Simulation summary

| Compound | Space group | Case | Theory | Remark | Result |
|---|---|---|---|---|---|
| Sr4Zn | I4/mmm | neutral Sr vacancy (13-fold site), 25-atom cell | DFT-r2SCAN | - | mean outward relaxation of the nearest neighbours around the defect -0.055 angstrom; maximum host-atom displacement 1.673 angstrom |
| ZnNiPt2 | P4/mmm | neutral hydrogen in an interstitial position (H_i), 32-atom cell | MS1 | - | DOS within ~0.4 eV of EF 0.537 states/eV per atom; spin polarization around the Fermi energy -34.07 %; total spin moment per cell 10.13 μB; maximum atom-resolved spin moment 0.996 μB |
| CuCsSe4 | P212121 | neutral cesium-site vacancy (V_Cs), 48-atom cell | DFT-PBEsol | - | calculated gap between the highest occupied and lowest unoccupied levels 0.000 eV |
| (110) CuTiHf surface | P4/nmm | 10.8 Å film | DFT-r2SCAN | - | DOS within ~0.2 eV of EF 0.992 states/eV per atom |
| Ti2CrN3 | C2/m | Bi substituting for Ti (site 2 of 3), 12.5% Bi | r²SCAN+rVV10 | doubtful | DOS within ~0.4 eV of EF 0.371 states/eV per atom; spin polarization around the Fermi energy -24.03 %; total spin moment per cell 6.629 μB; maximum atom-resolved spin moment 2.299 μB |
| Sn6GeSi5 | Pm | aluminum at the tin position (Al_Sn) (site 3 of 6), 1 in 12 | DFT-HSE06 | - | DOS within ~0.4 eV of EF 0.122 states/eV per atom |
| Al6MoTi | P4/mmm | neutral aluminum antisite on the molybdenum site (Al_Mo), 32-atom cell | DFT-HSE06 | - | DOS within ~0.4 eV of EF 0.239 states/eV per atom |
| Al5N3O3 | Pmm2 | phosphorus at the oxygen position (P_O) (2-fold site), 1 in 12 | DFT-r2SCAN | - | unit-cell parameter a 3.059 angstrom; b lattice parameter 9.458 angstrom; unit-cell parameter c 4.377 angstrom; mean distance between the dopant and its 2 nearest neighbours 2.251 angstrom; lattice volume change on a per-atom basis 2.073 % |
| Pb4Sn3S4Se3 | Cm | neutral Sn vacancy (site 3 of 3), 42-atom cell, from the pure elements | DFT-PBEsol | - | energy of formation 1.27 eV |
| (010) PdCa3 surface | Pnma | 9.6 Å film | DFT-HSE06 | - | DOS within ~0.2 eV of EF 0.572 states/eV per atom |
| Sc3AsTe | P21/m | - | DFT-PBEsol | - | DOS within ~0.2 eV of EF 0.842 states/eV per atom |
| Ta3B2 | P4/mbm | - | DFT-PBEsol | - | DOS within ~0.4 eV of EF 0.278 states/eV per atom |
| InGa2B2N5 | P1 | - | MS0 | doubtful: it includes the strain energy of another functional's geometry | energy of mixing ΔE_mix (reference states: InGa4N5 and InB4N5, both in space group Cm) 99.84 meV/atom |
| BaGe2Sb2 | C2/m | - | DFT-r2SCAN | - | K0 39 GPa |
| Ta2Nb2Ir5 | Immm | - | PBEsol+DMFT | - | largest screened d-shell local moment in the paramagnetic phase 0.071 μB; max. d-shell μ_inst 1.698 μB; quasiparticle mass enhancement 1/Z 1.033 |
| Bi2Li4NaCs | P3m1 | - | PET-MAD-S 1.6+D3(BJ) (machine-learned potential) | - | ΔEf -0.57 eV/atom |
| (100) Sn4AuSb2 surface | C2/m | 11.9 Å film | DFT-r2SCAN | - | nearest-neighbor distance averaged over all atoms 2.776 angstrom; film thickness (nucleus to nucleus) 10.35 angstrom; minimum interatomic distance 2.728 angstrom |
| AuCu5 | P-62m | (10-10) surface, 3.9 Å film | DFT-r2SCAN | - | calculated band gap Eg 0.00 eV |
| Cd3Zn3S4Te2 | P3m1 | Ag substituting for Zn (site 3 of 3), 1 in 12 | DFT-r2SCAN | - | unit-cell parameter a 4.150 angstrom; unit-cell parameter c 20.49 angstrom; mean distance between the dopant and its 4 nearest neighbours 2.653 angstrom; lattice volume change on a per-atom basis 0.331 % |
| V9W | P21/m | (010) surface, 6.3 Å film | r²SCAN+SOC | doubtful: it includes the strain energy of another functional's geometry | surface energy 2.79 J/m² |
| AuPdPt4 | P4/mmm | - | EAM (force field) | - | frequency of the lowest Γ-point optical mode (negative values denote imaginary frequencies) 41.96 1/cm |
| Al2Cu4TiSc | P4/mmm | neutral copper-site vacancy (V_Cu), 32-atom cell | DFT-PBEsol | - | DOS within ~0.4 eV of EF 0.369 states/eV per atom |
| Y3PtIn5 | P-62m | (10-10) surface, 19.2 Å film | r²SCAN+SOC | - | DOS within ~0.2 eV of EF 0.412 states/eV per atom |
| Tl2ThLi2S4 | C2/m | chlorine at the sulfur position (Cl_S) (next to 1 Li), 1 in 16 | DFT-HSE06 | doubtful: it includes the strain energy of another functional's geometry | substitutional energy 0.65 eV |
| InZnMg3 | C2/m | - | DFT-PBEsol | doubtful | DOS within ~0.2 eV of EF 0.344 states/eV per atom |
| CuAu11Sr | P-1 | neutral gold-site vacancy (V_Au) (next to 8 Au and 2 Cu), 26-atom cell | DFT-PBEsol | - | DOS within ~0.4 eV of EF 0.283 states/eV per atom |
| Ga5N2PAs2 | Cm | - | DFT-r2SCAN | - | unit-cell parameter a 6.345 angstrom; b lattice parameter 3.663 angstrom; unit-cell parameter c 15.16 angstrom |
| Hg2CdSeTe2 | I-4m2 | chlorine at the tellurium position (Cl_Te), 1 in 10 | DFT-r2SCAN | - | unit-cell parameter a 4.558 angstrom; unit-cell parameter c 19.39 angstrom; mean distance between the dopant and its 4 nearest neighbours 3.048 angstrom; lattice volume change on a per-atom basis 0.492 % |
| Rh2NiAl4 | R-3m | neutral Ni interstitial, 28-atom cell | DFT-PBEsol | - | DOS within ~0.4 eV of EF 0.335 states/eV per atom |
| (0001) La2Se3 surface | R-3c | 6.5 Å film | PET-OMat-S (machine-learned potential) | - | surface energy 0.57 J/m² |
| Zr2Ti2CrN5 | I4/mmm | (110) surface, 8.7 Å film | DFT-r2SCAN | - | DOS within ~0.2 eV of EF 0.357 states/eV per atom; spin polarization around the Fermi energy -7.51 %; maximum atom-resolved spin moment 3.204 μB |
| NiY2Ge2 | C2/m | - | DFT-r2SCAN | - | calculated band gap Eg 0.00 eV |